DFT results

* monoclinic AgAuGa2Se4 (space group P2/m): WC enthalpy of mixing ΔH_mix from the P42/m end members AuGaSe2 and AgGaSe2 0.952 meV atom⁻¹